DFT results

We ran r²SCAN on IrGaSi [P2/c] (2 + 2 superlattice) and found that its crystal density is 10.42 g/cm3, its average nearest-neighbor distance is 2.433 Å, its lattice constant a is 7.033 Å, its b is 6.933 Å, its cell length c is 8.390 Å and its β (conventional cell) is 115.3 °. When HfRh2As2 [P-3m1] is calculated with r²SCAN, the crystal density is 10.35 g/cm3, the average nearest-neighbor distance is 2.482 Å, the lattice constant a is 4.030 Å, the cell length c is 6.093 Å and the average bond length from As to its 7 closest atoms is 2.571 Å. We ran GGA-PBEsol on Zr2SnPt [Amm2] (3 + 3 superlattice) and found that its crystal density is 9.975 g/cm3, its average nearest-neighbor distance is 2.770 Å, its lattice constant a is 12.67 Å, its b is 3.713 Å, its cell length c is 10.54 Å and its average bond length from Sn to its 9 closest atoms is 2.962 Å. We ran r²SCAN on ScRh2NiC [P4/mmm] and found that its crystal density is 8.305 g/cm3, its average nearest-neighbor distance is 2.152 Å, its lattice constant a is 4.072 Å, its cell length c is 3.876 Å and its average bond length from C to its 6 closest atoms is 2.003 Å. When YLuLa6O2 [Pmma] (2/2 SL) is calculated with r²SCAN, the crystal density is 6.760 g/cm3, the average nearest-neighbor distance is 2.799 Å, the lattice constant a is 7.325 Å, the b is 5.174 Å, the cell length c is 14.64 Å and the average bond length from Lu to its 12 closest atoms is 3.653 Å. We ran r²SCAN on SrMgCu2 [P4/mmm] and found that its crystal density is 4.780 g/cm3, its average nearest-neighbor distance is 2.746 Å, its lattice constant a is 3.487 Å, its cell length c is 6.830 Å and its average bond length from Sr to its 14 closest atoms is 3.365 Å. When MnFe3Co3Pt [Pmm2] (1 + 1 superlattice) is calculated with GGA-PBEsol, the crystal density is 10.63 g/cm3, the average nearest-neighbor distance is 2.407 Å, the lattice constant a is 2.799 Å, the b is 4.080 Å, the cell length c is 8.132 Å and the average bond length from Fe to its 8 closest atoms is 2.457 Å. We ran r²SCAN on Cu2CrSbTe4 [R-3m] (2/2 SL) and found that its crystal density is 5.412 g/cm3, its average nearest-neighbor distance is 2.546 Å, its lattice constant a is 4.232 Å, its cell length c is 96.28 Å, its average bond length from Cr to its 6 closest atoms is 2.808 Å and its average bond length from Sb to its 6 closest atoms is 3.033 Å. We ran r²SCAN on LaAlTeSe [Pm] (3/3 SL) and found that its crystal density is 5.614 g/cm3, its average nearest-neighbor distance is 2.736 Å, its lattice constant a is 4.419 Å, its b is 12.93 Å, its cell length c is 6.162 Å and its β (conventional cell) is 110.1 °. When NbMo2Co3 [P-6m2] is calculated with GGA-PBEsol, the crystal density is 9.747 g/cm3, the average nearest-neighbor distance is 2.584 Å, the lattice constant a is 2.687 Å, the cell length c is 12.57 Å and the average bond length from Co to its 12 closest atoms is 2.648 Å. We ran r²SCAN on Ti6SnPb [Pm-3] (1/1 SL) and found that its crystal density is 7.029 g/cm3, its average nearest-neighbor distance is 2.691 Å, its lattice constant a is 5.252 Å, its average bond length from Sn to its 12 closest atoms is 2.932 Å and its average bond length from Pb to its 12 closest atoms is 2.940 Å. We ran r²SCAN on ordered SnPbS0.5Se0.5Te [R-3m] (4/4 SL) and found that its crystal density is 7.017 g/cm3, its average nearest-neighbor distance is 3.065 Å, its lattice constant a is 4.404 Å, its cell length c is 86.05 Å, its average bond length from Pb to its 6 closest atoms is 3.144 Å and its average bond length from Sn to its 6 closest atoms is 3.085 Å. When Mn3Fe3Ge2 [Pmmn] (2/2 SL) is calculated with GGA-PBEsol (remark: doubtful), the crystal density is 8.802 g/cm3, the average nearest-neighbor distance is 2.434 Å, the lattice constant a is 3.985 Å, the b is 5.639 Å, the cell length c is 8.020 Å and the average bond length from Fe to its 8 closest atoms is 2.440 Å. When YSeS [Pmmm] (1 + 1 superlattice) is calculated with r²SCAN, the crystal density is 4.565 g/cm3, the average nearest-neighbor distance is 2.569 Å, the lattice constant a is 4.012 Å, the b is 5.557 Å, the cell length c is 13.05 Å and the average Se nearest-neighbor distance is 2.580 Å. When V6GaIr [F4_132] (2/2 SL) is calculated with GGA-PBEsol, the crystal density is 8.960 g/cm3, the average nearest-neighbor distance is 2.430 Å, the lattice constant a is 9.441 Å, the average bond length from Ir to its 12 closest atoms is 2.642 Å and the average bond length from Ga to its 12 closest atoms is 2.636 Å. We ran r²SCAN on Ta3Ti3WIr5 [Cmmm] (2/2 SL) and found that its crystal density is 16.32 g/cm3, its average nearest-neighbor distance is 2.675 Å, its lattice constant a is 4.252 Å, its b is 12.79 Å, its cell length c is 13.70 Å and its average bond length from Ti to its 14 closest atoms is 2.854 Å. When RbAlAsH [R3m] is calculated with HSE, the crystal density is 3.356 g/cm3, the average nearest-neighbor distance is 2.136 Å, the lattice constant a is 4.087 Å, the cell length c is 19.33 Å and the average bond length from As to its 3 closest atoms is 2.486 Å. When ordered Ba0.5Ca0.5Ag2Ge2 [P4/mmm] (1/1 SL) is calculated with r²SCAN, the crystal density is 6.886 g/cm3, the average nearest-neighbor distance is 2.723 Å, the lattice constant a is 4.484 Å, the cell length c is 10.79 Å, the average bond length from Ba to its 16 closest atoms is 3.493 Å and the average bond length from Ca to its 16 closest atoms is 3.416 Å. We ran GGA-PBEsol on Mn6CoNi [P-6m2] (2/2 SL) and found that its crystal density is 9.080 g/cm3, its average nearest-neighbor distance is 2.412 Å, its lattice constant a is 2.444 Å, its cell length c is 31.61 Å, its average bond length from Co to its 12 closest atoms is 2.425 Å and its average bond length from Ni to its 12 closest atoms is 2.453 Å. We ran r²SCAN on beta-PtAl and found that its crystal density is 12.80 g/cm3, its average nearest-neighbor distance is 2.655 Å, its lattice constant a is 3.066 Å and its average bond length from Pt to its 8 closest atoms is 2.655 Å. When PtAl (P213) is measured, the density is 12.8 g/cm³ (X-ray). When MnCo6Pt [Pmm2] is calculated with GGA-PBEsol (remark: doubtful), the crystal density is 11.38 g/cm3, the average nearest-neighbor distance is 2.448 Å, the lattice constant a is 2.535 Å, the b is 4.006 Å, the cell length c is 8.674 Å and the average bond length from Co to its 8 closest atoms is 2.460 Å. When CoNiAu2Cu2In2 [Pmmm] (2/2 SL) is calculated with r²SCAN (remark: not the ground state), the crystal density is 11.94 g/cm3. We ran r²SCAN on TiNbCoNiCu2 [P3m1] (1 + 1 superlattice) and found that its crystal density is 8.329 g/cm3, its average nearest-neighbor distance is 2.504 Å, its lattice constant a is 4.157 Å, its cell length c is 5.136 Å, its average bond length from Ni to its 11 closest atoms is 2.642 Å and its average bond length from Co to its 11 closest atoms is 2.640 Å. When TiNbMoRu4Ag [P4/mmm] (1/1 SL) is calculated with r²SCAN, the crystal density is 10.26 g/cm3, the average nearest-neighbor distance is 2.678 Å, the lattice constant a is 4.394 Å, the cell length c is 6.274 Å, the average bond length from Nb to its 8 closest atoms is 2.655 Å and the average bond length from Ti to its 8 closest atoms is 2.745 Å.